Computed values

Compound; Space group; Case; Method; Remark; Result
nickel (Ni); Fm-3m, No. 225; chlorine interstitial defect (Cl_i), ferromagnetic host, most favorable position, chlorine adjacent to 6 nickel atoms, supplied by HCl giving off H2; RPBE; not checked against measurements; "heat of solution without zero-point correction 5.60 eV; ZPE-corrected solution energy 5.62 eV"
the transition state of the gas-phase ligand exchange Rh(CH2CHCH2)3 + BH3 → RhH(CH2CHCH2)2 + BH2CH2CHCH2; -; singlet path, step 2 of 2; ωB97X-D3(BJ); -; "distance between the Rh and C atoms whose bond is broken in the reaction 2.24 Å; Rh-C Mayer bond order (bond broken by the reaction) 0.99; distance between the B and H atoms whose bond is broken in the reaction 3.40 Å; B-H Mayer bond order (bond broken by the reaction) 0.00; Rh–H distance (bond formed in the reaction) 1.57 Å; Rh-H MBO (bond formed on reaction) 0.78"
wurtzite gallium mononitride; P63mc, No. 186; vacancy–iron defect pair (V_N–Fe_Ga), charge +1, spin 5/2, about Cs symmetry, nucleus: Fe with 3 N at 1.93 to 1.94 Å, part of the defect and with the most spin; HSE06; -; "spin density integrated over the atom's Voronoi cell 4.079 electrons; s contribution to the site's PAW-sphere spin magnetisation 0.024 electrons; N_p↑ − N_p↓ in the atom's PAW sphere 0.085 electrons; d-projected spin magnetization within the atom's PAW sphere 3.862 electrons"
reaction 7/2 [AlH(CH3)2]2(g) + 1/3 [CuI]3(g) → CuAl2(s) + 4 Al(CH3)3(g) + Al(CH3)2I(g) + 7/2 H2(g); -; -; optB88-vdW//rev-vdW-DF2; this method missed its lab check, putting depositions too far uphill; "electronic energy change of the reaction, ΔE 1.24 eV; Gibbs free energy change at 200 °C for gaseous reactants and products each at 1 bar -2.14 eV; Gibbs free energy change at 300 °C for gaseous reactants and products each at 1 bar -2.78 eV; Gibbs free energy change at 400 °C for gaseous reactants and products each at 1 bar -3.43 eV"
N(CH3)2/Mo(110); -; -; optB88-vdW//rev-vdW-DF2; the same calculation in rev-vdW-DF2 missed its lab check; reaction energy to form it from the gases CH4, NH3 and H2 0.49 eV
gaseous MnI(CO)5; -; name: pentacarbonyliodomanganese; ωB97M-V//ωB97X-D3(BJ); -; "Mn-centred 3d character of the orbital holding the additional electron in the structurally relaxed anion 35 %; I-centred 5p character of the orbital holding the additional electron in the structurally relaxed anion 24 %; C-centred 2p character of the orbital holding the additional electron in the structurally relaxed anion 20 %; O-centred 2p character of the orbital holding the additional electron in the structurally relaxed anion 10 %; C-centred 2s character of the orbital holding the additional electron in the structurally relaxed anion 6 %; fraction of the relaxed anion's excess-electron orbital outside the occupied free-atom shells 5 %"
clean Ru(0001); -; "reaction [C5H14NSi]* + AlCl3 → Cl* + [C5H14NSi]AlCl2* at a full inhibitor layer of (dimethylamino)trimethylsilane (bound by SiMe3(NMe2) → SiC5H14N* + ½ H2; 1.9 per nm²), slab cell with a surface area of 1.57 nm²"; optB88-vdW//r2SCAN+rVV10; "not checked against measurements; from a constrained structure, not a true saddle"; "transition-state energy relative to the separated reactants 0.52 eV; E_TS − E_IS, with the adsorbed state as initial state (IS) 1.99 eV"
germanium (Ge); Fd-3m, No. 227; 90° partial dislocation of Shockley type, Burgers vector 1/6⟨112⟩, line along ⟨110⟩, glide plane (111), core structure: glide set, with the double-period reconstruction, dipole array with cores 20 Å apart; HSE06 on r2SCAN geometries; this method missed its lab check; "energy of the highest occupied state above the bulk valence band maximum, for a bulk band gap of 0.77 eV 0.04 eV; lowest unoccupied state above the bulk valence band maximum, for a bulk band gap of 0.77 eV 0.60 eV"